Computed values

Within LC-ωPBE-D3(BJ)/SMD//B3LYP-D4, the aqueous cleavage of the Al-N bond of Al(NH2)2(NH3)-NHAl(NH2)2(NH3) (a cluster model of AlN) by HF (3 further explicit waters, etchant at 1 mol/L, a path on which the metal first binds the new group) (remark: this method missed its lab check; includes the metal's uptake of water; the metal may hold too few waters; forms with a further bridge, which can be much lower, were left out) is found to have a Gibbs free energy of association of the separated reactants into the reactant complex at 25 °C of -268.4 kJ mol⁻¹, a ΔG_TS1 relative to the sum of the isolated reactants (Al–F bond making, T = 25 °C) of -221.6 kJ mol⁻¹, a G_rel of the intermediate after coordination of a new non-water ligand to the metal and before bond cleavage (25 °C, reference: separated reactants) of -268.0 kJ mol⁻¹, a ΔG of TS2 vs. separated reactants (Al–N cleavage, 25 °C) of -218.5 kJ mol⁻¹ and a free energy of the product complex with respect to the isolated reactants at 25 °C of -277.5 kJ mol⁻¹.

the aqueous-phase Si-O bond breaking of the silylated oxide or low-k film cluster model Si(OH)3-OSi(CH3)3 by HF (extra explicit waters: 3, etchant: 1 M, mechanism: associative) was studied in LC-ωPBE-D3(BJ)/SMD//B3LYP-D4 (remark: this method missed its lab check), where its Gibbs free energy of association of the separated reactants into the reactant complex at 25 °C equals 16.7 kJ mol⁻¹, its free energy of activation from the separated reactants to the first transition state at 25 °C (Si–F bond formation with 2 hydrogen transfers) equals 63.2 kJ mol⁻¹, its relative free energy ΔG of the adduct IM1 at 25 °C (separated reactants taken as zero) equals 56.2 kJ mol⁻¹, its free energy of intermediate 2 (an adduct) with respect to the isolated reactants at 25 °C equals 38.2 kJ mol⁻¹, its ΔG‡ for Si-O bond cleavage via TS3 measured from the separated reactants at 25 °C equals 47.7 kJ mol⁻¹ and its free energy of the product complex with respect to the isolated reactants at 25 °C equals 19.3 kJ mol⁻¹.

Within ωB97M-V/SMD//B3LYP-D4, the wet-etch step in which H3PO4 in water breaks the Sn-O bond of the SnO2 cluster model Sn(OH)3-OSn(OH)3 (explicit solvation +1 H₂O, etchant 1 mol·L⁻¹, initial binding of the incoming group at the metal) (remark: this method missed its lab check; includes the metal's uptake of water; the metal may hold too few waters; forms with a further bridge, which can be much lower, were left out) is found to have a Gibbs free energy of association of the separated reactants into the reactant complex at 25 °C of -23.5 kJ mol⁻¹, a ΔG for forming the first intermediate, with the bond unbroken and a new non-water ligand on the metal, from the separate reactants at 25 °C of -76.0 kJ mol⁻¹, a Gibbs free energy change from the isolated reactants to the second transition state (hydrogen transfer) at 25 °C of -55.2 kJ mol⁻¹, a relative Gibbs energy ΔG of INT2 (bond uncleaved, incoming non-water group bound to the metal, 25 °C, separated reactants as zero) of -68.6 kJ mol⁻¹ and a free energy of the product complex with respect to the isolated reactants at 25 °C of -28.7 kJ mol⁻¹.

the aqueous cleavage of the Ge-Ge bond of Ge(OH)2-Ge on an edge of a ten-atom cage cut from germanium and capped with H, as on a (100) face (a cluster model of germanium) by water (3 further explicit waters, in pure water, direct path with no adduct) was studied in LC-ωPBE-D3(BJ)/SMD//B3LYP-D4 (remark: this method missed its lab check), where its Gibbs free energy of association of the separated reactants into the reactant complex at 25 °C equals 7.2 kJ mol⁻¹, its G(intermediate) − G(separated reactants) at 25 °C (bond broken, new group on the center) equals 144.4 kJ mol⁻¹, its Gibbs free energy change from the isolated reactants to the second transition state (hydrogen transfer) at 25 °C equals 138.4 kJ mol⁻¹ and its free energy of the product complex with respect to the isolated reactants at 25 °C equals 28.5 kJ mol⁻¹.